Computed values

Calculations on monoclinic Np2BiRb3Se6 (C2/m, no. 12) with r2SCAN+rVV10 yield a valence band effective density of states N_v at 300 K of 1.3e+20 cm^-3, a separation of the two highest valence bands in the VBM spin channel of 0.12 eV and an absolute VBM↑–VBM↓ separation of 1.59 eV.
Calculations on hexagonal PtPdMg4Si2 (P-6m2, no. 187) with r2SCAN meta-GGA yield a reflectivity for light of wavelength 450 nm of 49 %, a reflectivity for light of wavelength 550 nm of 50 %, a reflectivity for light of wavelength 633 nm of 51 % and a reflectivity for light of wavelength 650 nm of 51 %.
With HSE06 hybrid DFT, we obtain for AgCdRhCl6 (P-31c) a computed min. direct gap of 3.08 eV and a computed electronic band gap E_g with SOC included of 2.90 eV.
Calculations on monoclinic Tl5Br2F3 (C2/m, no. 12) with r2SCAN+rVV10 shifted to the HSE06 gap yield a n_∞ of 2.22, a high-frequency relative permittivity of 4.94, a refractive index at 589 nm of 2.35, a long-wavelength Δn of 0.042, a Δn(589 nm) of 0.048 and an Abbe value of 12.